LaMg3P3 (P63/mmc) by r²SCAN => electrons per atom (filled shells, La 5d) 2.0, electrons per atom (filled shells, La 4f) 0.2, band centre from the valence band top (filled shells, La 4f) -1.14 eV, electrons per atom (filled shells, P 3p) 4.7, band centre from the valence band top (filled shells, P 3p) -1.64 eV
Na3Cr2USe6 (C2/m) by r²SCAN => electrons per atom (filled shells, Cr 3d) 4.7, band centre from the Fermi level (filled shells, Cr 3d) -2.97 eV, electrons per atom (filled shells, U 6d) 2.3, electrons per atom (filled shells, U 5f) 3.1, band centre from the Fermi level (filled shells, U 5f) -0.93 eV, electrons per atom (filled shells, Se 4p) 4.8
hafnium cobalt arsenide (HfCo6As4) (P-6m2, #187) by r²SCAN => electrons per atom (filled shells, Hf 5d) 3.1, band centre from the Fermi level (filled shells, Hf 5d) -3.70 eV, electrons per atom (filled shells, Co 3d) 7.9, band centre from the Fermi level (filled shells, Co 3d) -2.30 eV, electrons per atom (filled shells, As 4s) 1.6, band centre from the Fermi level (filled shells, As 4s) -12.88 eV
lanthanum technetium aluminum boride (LaTc2Al2B) (P4/mmm, #123) by r²SCAN => electrons per atom (filled shells, Al 3p) 2.1, band centre from the Fermi level (filled shells, Al 3p) -2.56 eV, electrons per atom (filled shells, B 2p) 2.3, band centre from the Fermi level (filled shells, B 2p) -3.17 eV